DFT results

formula; symmetry; method; remark; result
orthorhombic copper germanide; -; r²SCAN; metallic, and in good metals electrons carry most of the heat; "κe at 300 K (Wiedemann–Franz, PBEsol) 99 W/m-K; Pugh ratio (K/G) 2.77; longitudinal wave speed cL 4.92 km/s; transverse speed of sound 2.43 km/s; average sound speed v_avg 2.73 km/s; θD 351 K; minimum lattice contribution to the thermal conductivity 1.0 W/m-K"
PtTe; No. 166; r²SCAN+rVV10; metallic, and in good metals electrons carry most of the heat; "r²SCAN Wiedemann-Franz electronic thermal conductivity κel at 300 K 55 W/m-K; Pugh ratio (K/G) 2.37; longitudinal wave speed cL 3.02 km/s; transverse speed of sound 1.57 km/s; average sound speed v_avg 1.76 km/s; θD 184 K; minimum lattice contribution to the thermal conductivity 0.42 W/m-K"
SmPdSb2; No. 129; r²SCAN; metallic, and in good metals electrons carry most of the heat; "κel at 300 K from the Wiedemann–Franz relation 14 W/m-K; Pugh ratio (K/G) 2.31; longitudinal wave speed cL 3.67 km/s; transverse speed of sound 1.92 km/s; average sound speed v_avg 2.15 km/s; θD 221 K; minimum lattice contribution to the thermal conductivity 0.50 W/m-K"
SrCu4P3; P4/mmm; r²SCAN; metallic, and in good metals electrons carry most of the heat; "κel at 300 K from the Wiedemann–Franz relation 36 W/m-K; Pugh ratio (K/G) 1.89; longitudinal wave speed cL 5.51 km/s; transverse speed of sound 3.07 km/s; average sound speed v_avg 3.42 km/s; θD 409 K; minimum lattice contribution to the thermal conductivity 1.0 W/m-K"
ZrTiAg; No. 129; r²SCAN; metallic, and in good metals electrons carry most of the heat; "κel at 300 K from the Wiedemann–Franz relation 23 W/m-K; Pugh ratio (K/G) 2.65; longitudinal wave speed cL 4.82 km/s; transverse speed of sound 2.42 km/s; average sound speed v_avg 2.71 km/s; θD 301 K; minimum lattice contribution to the thermal conductivity 0.75 W/m-K"
CaLa2Zn; No. 123; r²SCAN; metallic, and in good metals electrons carry most of the heat; "κe at 300 K (Wiedemann–Franz, PBEsol) 9.8 W/m-K; Pugh ratio (K/G) 1.55; longitudinal wave speed cL 3.12 km/s; transverse speed of sound 1.84 km/s; average sound speed v_avg 2.04 km/s; θD 188 K; minimum lattice contribution to the thermal conductivity 0.36 W/m-K"
TiPdCuIn; No. 216; r²SCAN; metallic, and in good metals electrons carry most of the heat; "κe at 300 K (Wiedemann–Franz, PBEsol) 13 W/m-K; Pugh ratio (K/G) 4.01; longitudinal wave speed cL 4.72 km/s; transverse speed of sound 2.04 km/s; average sound speed v_avg 2.31 km/s; θD 274 K; minimum lattice contribution to the thermal conductivity 0.78 W/m-K"
ScNi4As2; No. 136; r²SCAN; metallic, and in good metals electrons carry most of the heat; "κel at 300 K from the Wiedemann–Franz relation 20 W/m-K; Pugh ratio (K/G) 2.60; longitudinal wave speed cL 5.75 km/s; transverse speed of sound 2.90 km/s; average sound speed v_avg 3.25 km/s; θD 410 K; minimum lattice contribution to the thermal conductivity 1.2 W/m-K"
Ba2PdPtIn4; No. 38; r²SCAN; metallic, and in good metals electrons carry most of the heat; "κel at 300 K from the Wiedemann–Franz relation 24 W/m-K; Pugh ratio (K/G) 2.06; longitudinal wave speed cL 3.15 km/s; transverse speed of sound 1.71 km/s; average sound speed v_avg 1.91 km/s; θD 189 K; minimum lattice contribution to the thermal conductivity 0.40 W/m-K"
Ti2WSi6; No. 21; r²SCAN; metallic, and in good metals electrons carry most of the heat; "κel at 300 K from the Wiedemann–Franz relation 45 W/m-K; Pugh ratio (K/G) 1.18; longitudinal wave speed cL 7.92 km/s; transverse speed of sound 5.00 km/s; average sound speed v_avg 5.50 km/s; θD 685 K; minimum lattice contribution to the thermal conductivity 1.7 W/m-K"
Pd4CuIn3; P4/mmm; r²SCAN; metallic, and in good metals electrons carry most of the heat; "κel at 300 K from the Wiedemann–Franz relation 85 W/m-K; Pugh ratio (K/G) 4.29; longitudinal wave speed cL 4.20 km/s; transverse speed of sound 1.77 km/s; average sound speed v_avg 2.00 km/s; θD 235 K; minimum lattice contribution to the thermal conductivity 0.67 W/m-K"
ε-nickel nitride; -; r²SCAN; metallic, and in good metals electrons carry most of the heat; "κel at 300 K from the Wiedemann–Franz relation 26 W/m-K; Pugh ratio (K/G) 2.80; longitudinal wave speed cL 6.32 km/s; transverse speed of sound 3.11 km/s; average sound speed v_avg 3.49 km/s; θD 489 K; minimum lattice contribution to the thermal conductivity 1.5 W/m-K"
Y3PdIn2Al3; No. 189; r²SCAN; metallic, and in good metals electrons carry most of the heat; "κel at 300 K from the Wiedemann–Franz relation 24 W/m-K; Pugh ratio (K/G) 1.44; longitudinal wave speed cL 5.29 km/s; transverse speed of sound 3.18 km/s; average sound speed v_avg 3.51 km/s; θD 374 K; minimum lattice contribution to the thermal conductivity 0.83 W/m-K"
HfZr3CN3; No. 221; r²SCAN; metallic, and in good metals electrons carry most of the heat; "κe at 300 K (Wiedemann–Franz, PBEsol) 56 W/m-K; Pugh ratio (K/G) 1.49; longitudinal wave speed cL 7.57 km/s; transverse speed of sound 4.50 km/s; average sound speed v_avg 4.99 km/s; θD 645 K; minimum lattice contribution to the thermal conductivity 1.7 W/m-K"
Ni2ZnGe2; No. 164; r²SCAN; metallic, and in good metals electrons carry most of the heat; "κel at 300 K from the Wiedemann–Franz relation 67 W/m-K; Pugh ratio (K/G) 2.40; longitudinal wave speed cL 5.19 km/s; transverse speed of sound 2.69 km/s; average sound speed v_avg 3.01 km/s; θD 374 K; minimum lattice contribution to the thermal conductivity 1.0 W/m-K"
Mg4CuAg; No. 97; r²SCAN; metallic, and in good metals electrons carry most of the heat; "κel at 300 K from the Wiedemann–Franz relation 140 W/m-K; Pugh ratio (K/G) 2.90; longitudinal wave speed cL 4.66 km/s; transverse speed of sound 2.27 km/s; average sound speed v_avg 2.55 km/s; θD 284 K; minimum lattice contribution to the thermal conductivity 0.72 W/m-K"
Hf6CoBi2; P-62m; r²SCAN; metallic, and in good metals electrons carry most of the heat; "κel at 300 K from the Wiedemann–Franz relation 9.1 W/m-K; Pugh ratio (K/G) 1.83; longitudinal wave speed cL 3.95 km/s; transverse speed of sound 2.22 km/s; average sound speed v_avg 2.47 km/s; θD 266 K; minimum lattice contribution to the thermal conductivity 0.61 W/m-K"
PtSbSe; No. 198; r²SCAN; metallic, and in good metals electrons carry most of the heat; "κel at 300 K from the Wiedemann–Franz relation 15 W/m-K; Pugh ratio (K/G) 2.66; longitudinal wave speed cL 4.00 km/s; transverse speed of sound 2.00 km/s; average sound speed v_avg 2.24 km/s; θD 239 K; minimum lattice contribution to the thermal conductivity 0.57 W/m-K"
BaNiRuGe2; No. 119; r²SCAN; metallic, and in good metals electrons carry most of the heat; "κel at 300 K from the Wiedemann–Franz relation 29 W/m-K; Pugh ratio (K/G) 1.74; longitudinal wave speed cL 4.21 km/s; transverse speed of sound 2.40 km/s; average sound speed v_avg 2.67 km/s; θD 289 K; minimum lattice contribution to the thermal conductivity 0.66 W/m-K"
YCoBN; No. 129; r²SCAN; metallic, and in good metals electrons carry most of the heat; "κel at 300 K from the Wiedemann–Franz relation 43 W/m-K; Pugh ratio (K/G) 1.74; longitudinal wave speed cL 7.56 km/s; transverse speed of sound 4.31 km/s; average sound speed v_avg 4.80 km/s; θD 638 K; minimum lattice contribution to the thermal conductivity 1.8 W/m-K"
B2 LuZn; Pm-3m; r²SCAN; metallic, and in good metals electrons carry most of the heat; "κel at 300 K from the Wiedemann–Franz relation 37 W/m-K; Pugh ratio (K/G) 1.67; longitudinal wave speed cL 3.75 km/s; transverse speed of sound 2.16 km/s; average sound speed v_avg 2.40 km/s; θD 261 K; minimum lattice contribution to the thermal conductivity 0.60 W/m-K"
Zr3InN; Cmcm; r²SCAN; metallic, and in good metals electrons carry most of the heat; "κel at 300 K from the Wiedemann–Franz relation 22 W/m-K; Pugh ratio (K/G) 1.71; longitudinal wave speed cL 5.76 km/s; transverse speed of sound 3.30 km/s; average sound speed v_avg 3.67 km/s; θD 413 K; minimum lattice contribution to the thermal conductivity 0.98 W/m-K"
Sc3Ni2Si3; No. 63; r²SCAN; metallic, and in good metals electrons carry most of the heat; "κel at 300 K from the Wiedemann–Franz relation 18 W/m-K; Pugh ratio (K/G) 1.59; longitudinal wave speed cL 7.31 km/s; transverse speed of sound 4.28 km/s; average sound speed v_avg 4.74 km/s; θD 565 K; minimum lattice contribution to the thermal conductivity 1.4 W/m-K"
LaYNiCu; No. 38; r²SCAN; metallic, and in good metals electrons carry most of the heat; "κel at 300 K from the Wiedemann–Franz relation 13 W/m-K; Pugh ratio (K/G) 3.67; longitudinal wave speed cL 3.56 km/s; transverse speed of sound 1.59 km/s; average sound speed v_avg 1.80 km/s; θD 190 K; minimum lattice contribution to the thermal conductivity 0.47 W/m-K"